Simulation summary

crystal, symmetry, case, theory, density of states within about 0.4 eV of the Fermi level [states/eV per atom]
orthorhombic Sn4SiGe3, "Pmm2, No. 25", "neutral Ge vacancy (next to 2 Ge and 2 Sn), 32-atom cell", GGA-PBEsol, 0.249
hexagonal Y2CSe, "P63/mmc, No. 194", "Cl on the Se site, 1 in 8", GGA-PBEsol, 0.155
cubic Ru3Ge7, "Im-3m, No. 229", -, DFT-LDA, 0.458
rhombohedral NbRuO4, "R-3m, No. 166", "neutral Nb vacancy, 24-atom cell", r2SCAN meta-GGA, 0.163
NbNiSi, P4/nmm, -, r²SCAN+rVV10, 0.658
tetragonal NiCoZr4, "I422, No. 97", -, HSE12s, 0.886
Mg5Rh6Sn, C2/m, "neutral C interstitial, 36-atom cell", rev-vdW-DF2, 0.352
shandite-type Pb2Pd3Se2, -, "Ge on the Pb site (6-fold site), 1 in 8", GGA-PBEsol, 0.397